DFT results

According to r2SCAN, an O vacancy plus H close to the interface between SiO2 and the (1-100) face of GaN (0.7 Å into the a-SiO2 from interface 1) (remark: one site in one model; one charge is only metastable; the passivant doesn't stay bonded at the defect; the same calculation in HSE06 missed its lab check) has a defect transition level (+3/+1) above EV of GaN of -0.09 eV.
At the r2SCAN level, nitrogen vacancy near the Si3N4/GaN(1-100) interface (layer: amorphous Si3N4, distance from interface 2: 3.5 Å, bonded atoms: 3 Si) (remark: one site in one model; one charge is only metastable; the same calculation in HSE06 missed its lab check) shows a defect transition level (+1/0) above EV of GaN of 2.90 eV.
According to TASK, a (V_N + 2H) defect near the interface of Al2O3 with the GaN(0001) substrate (0.9 Å deep in GaN, interface 2, N-face (000-1) GaN/Al2O3) (remark: one site in one model; one charge is only metastable; the same calculation in HSE06 missed its lab check) has a defect transition level (+1/0) above EV of GaN of 3.21 eV.
According to HSE06, nitrogen vacancy near the Al2SiO5/GaN(0001) interface (1.5 Å deep in GaN, interface 1, Ga-face (0001) GaN/Al2SiO5) (remark: one site in one model; a metastable level; the defect moves or rebonds away from this site; includes a wider rearrangement of the stack; this method missed its lab check) has a defect transition level (+3/+2) above EV of GaN of 2.68 eV and a defect transition level (+2/+1) above EV of GaN of 2.08 eV.